Calculated properties

With HSE06, we obtain for the complex formed by F on the O site and an O vacancy defect in m-zirconia (charge 0, spin 1/2, on the O site with 4 Zr at a mean 2.21 Å and the O site with 3 Zr at a mean 2.09 Å, about C1 symmetry, nucleus: Zr with 6 O at 2.04 to 2.31 Å, 3.33 Å from the atom with the most spin) (remark: hardly checked against measurements for such a metal; much of the isotropic part may be the PAW potential's error; the isotropic part is numerically unsure by about 3 MHz; the orbital term is left out, and may be large; the isotropic part lacks core polarization) a ⁹¹Zr principal hyperfine coupling constant of smallest magnitude of 1.99 MHz, an A(⁹¹Zr) principal value (middle in magnitude) of 6.09 MHz and a ⁹¹Zr principal hyperfine coupling constant of largest magnitude of 13.0 MHz.